Compound  Case  Method  Remark  Lattice constant a [Å]
sphalerite-structure ZnO:(Na,Y) with 16.7 at.% Na and 16.7 at.% Y relative to all cations  fully relaxed, single Zn32Na8Y8O48 SQS  DFT-r2SCAN  not checked against measurements  4.721